First-principles data

At the harmonic transition-state theory on r2SCAN+rVV10//rev-vdW-DF2 level, the reaction Ru(C2H5)Cp(CO)2* + H* → Ru(C2H5)(CO)2* + CpH* on Ru(10-15) precovered with 11.8 H per nm² (A = 1.69 nm²) (remark: the same calculation in rev-vdW-DF2 missed its lab check on clean surfaces' barriers; only an estimate, as no saddle converged; may be too fast, as any rise to the separated fragments isn't counted) shows a log₁₀(k1/s⁻¹), forward step, per site with θ = 1 for each adsorbed reactant, T = 200 °C of -15.0, a log₁₀(k1/s⁻¹), forward step, per site with θ = 1 for each adsorbed reactant, T = 300 °C of -9.8 and a log₁₀(k1/s⁻¹), forward step, per site with θ = 1 for each adsorbed reactant, T = 400 °C of -6.2.

According to harmonic transition-state theory on RPBE//rev-vdW-DF2, Rh(cyclo[C(CHCH3)CHCHCHCH])(cod)* → Rh(cod)* + cyclo[C(CHCH3)CHCHCHCH]* on Rh(211) (cod: 1,5-cyclooctadiene) (remark: a bond is so stretched that an adsorbate may be little more than its pieces; an adsorbate's ring lies on the surface, and has nearly left its metal) has a lg(k_fwd/s⁻¹) at 200 °C of 10.0, a lg(k_fwd/s⁻¹) at 300 °C of 10.4 and a lg(k_fwd/s⁻¹) at 400 °C of 10.7.